First-principles data

When Ca<sub>2</sub>Au<sub>3</sub>Si (Cm) is calculated with r²SCAN, the rigidity modulus is 31.8 GPa, the elastic modulus is 84.0 GPa, the Poisson's ratio is 0.32, the calculated density is 9.11 g/cm³, the modulus of hydrostatic compression is 74.9 GPa and the universal anisotropy is 0.48. We ran r2SCAN shifted to the HSE06 gap on Cs<sub>2</sub>RbMgF<sub>5</sub> (Immm) and found that its photon energy hν at the 1 per micron onset of direct absorption is 7.85 eV, its theoretical absorption onset relative to the band gap is 0.19 eV, its photon energy hν at the 10 per micron onset of direct absorption is 8.53 eV, its α at 589 nm (direct transitions only) is 0.00 per μm and its ideal solar conversion efficiency of a 0.5 micron thick PV cell without phonon-assisted absorption is 0.0 %. When Hf<sub>2</sub>BiAs (P6<sub>3</sub>/mmc) is calculated with r²SCAN, the V<sub>zz</sub>(Hf) is -4.96 ×10²¹ V/m², the hafnium electric field gradient (EFG) asymmetry parameter is 0.00, the Hf quadrupolar coupling magnitude is 404 MHz, the Hf NQR frequency ν<sub>NQR</sub> (highest line) is 86.6 MHz, the V<sub>zz</sub>(Bi) is -8.77 ×10²¹ V/m² and the bismuth electric field gradient (EFG) asymmetry parameter is 0.00. When MgNbF<sub>6</sub> (C2/m) is calculated with r2SCAN shifted to the HSE06 gap, the index of refraction at 589 nm along a principal axis tilted 9° from a is 1.47, the n(589 nm) nearly ⊥ ab is 1.49 and the index of refraction along b at a wavelength of 589 nm is 1.49.